We ran PBEsol on intermetallic HfZrAg2 (Cmm2) and found that its bulk modulus is 127 GPa.